First-principles data

crystal & space group & case & method & remark & formation energy [eV atom⁻¹] \\
\hline
Pb$_3$Cd$_2$SeTe$_4$ & R$\bar{3}$m & - & DFT (LDA) & - & -0.35 \\
Hf$_2$Ge (hafnium germanide) & I4/mcm & - & r2SCAN+SOC & - & -0.72 \\
Pt$_2$CdAl intermetallic & P4/mmm & - & DFT-HSE06 & doubtful: it includes the strain energy of another functional's geometry & -0.91 \\
MoRu3Al2 & P4/mmm & - & DFT-r2SCAN & - & -0.52 \\
Ni5Au & P4/mmm & - & DFT-r2SCAN & - & 0.10 \\
Rb$_2$MoF$_4$Br$_2$ & I4/mmm & - & DFT-r2SCAN & - & -2.45 \\
Cs$_2$SnCl$_4$I$_2$ & I4/mmm & - & LAK & - & -1.64 \\
PbSiO$_4$ & Cmmm & - & rMS-RPBEl & - & -1.33 \\
Hf$_2$AlN MAX phase & - & - & r2SCAN+rVV10 & - & -1.21 \\
Mg$_2$VO$_3$ (magnesium vanadium oxide) & Immm & - & DFT-r2SCAN & - & -2.72 \\
YLuNi$_2$Sb$_2$ (yttrium lutetium nickel antimonide) & P$\bar{4}$m2 & 2/2 superlattice & SCAN & doubtful: it includes the strain energy of another functional's geometry & -0.99 \\
CaSc$_2$Cu$_3$ intermetallic & P4/mmm & - & PET-OMat-S (machine-learned potential) & - & -0.21 \\